Calculated properties

crystal; space group; theory; formation energy [eV per atom]
MgTi2O4; R3m, No. 160; r2SCAN meta-GGA; -3.10
BaMg2Ga2N4; P4/m, No. 83; r2SCAN+rVV10; -0.86
Ni2VGa; I4/mmm, No. 139; r2SCAN meta-GGA; -0.31
Nb3W5; Im-3m, No. 229; r2SCAN meta-GGA; -0.05